{"compound": "Sr2Ca2Cd2As2SbP", "space_group": "Cm, no. 8", "method": "WC", "remark": "doubtful: it includes the strain energy of another functional's geometry", "energy of mixing from SrCaCdAsSb and SrCaCdAsP in the Cmc21 structure [meV/atom]": 13.20}